Computed values

[Cr(H3SiO4)2(H2O)4]+ in water (octahedral, quartet, ligand bound by 2 O, protonated at O ×6; ligand, in any protonation state: silicate) was studied in B3LYP-D4/C-PCM with no outer waters, where its shortest bond length from Cr to the ligand's O equals 1.891 Å, its longest bond length from Cr to the ligand's O equals 1.897 Å, its shortest bond length from Cr to water equals 2.032 Å and its longest bond length from Cr to water equals 2.086 Å.